Simulation summary

At the PBEsol on HSE06 geometries level, C substituting for O neighboring Zr substituting for Al in sapphire (Al2O3) (charge 0, spin 1/2, about C1 symmetry, nucleus: Al with 5 O at 1.87 to 2.05 Å and 1 C at 1.92 Å, 1.92 Å from the atom with the most spin) (remark: the isotropic part lacks core polarization) shows an isotropic component of the aluminum-27 hyperfine interaction of -30.2 MHz and an axial part b of the aluminum-27 hyperfine interaction (A∥ = A_iso + 2b) of 0.79 MHz.
At the DFT-HSE06 level, Ge substituting for Al neighboring S substituting for N in w-AlN (charge -1, spin 1/2, about Cs symmetry, nucleus: Al with 4 N at 1.86 to 1.91 Å, 3.18 Å from the atom with the most spin, mean of 2 alike) (remark: the isotropic part lacks core polarization) shows an isotropic component of the aluminum-27 hyperfine interaction of 8.29 MHz and an axial part b of the aluminum-27 hyperfine interaction (A∥ = A_iso + 2b) of 0.49 MHz.